When a niobium–carbon defect pair (Nb$_{\mathrm{Zr}}$–C$_{\mathrm{O}}$) in monoclinic zirconia (P2$_{1}$/c, monoclinic) (charge -2, spin 1/2, on the O site with 4 Zr at a mean 2.21 Å, about C1 symmetry, nucleus: Nb with 1 C at 2.02 Å and 6 O at 2.10 to 2.33 Å, part of the defect and with the most spin) is calculated with PBEsol on HSE06 geometries (remark: not checked against measurements; the sign means little, as η is near 1), the C$_{Q}$(⁹³Nb) is 100 MHz.